compound & system & theory & remark & effective U for charge state -1 [eV] \\
\hline
interstitial O near the interface of SiO₂ on the polar faces of 4H-SiC & 0.3 Å into the 4H-SiC from interface 1, the Si face, (0001), of 4H-SiC against SiO2, bonded to 1 C + 1 Si at charge 0, bonded to 2 Si at charge -2 & DFT-HSE06 & one site in one model; its rebonding leaves an atom further out short of a bond; the defect moves or rebonds away from this site; its depth differs with its charge; this method missed its lab check & -1.96 \\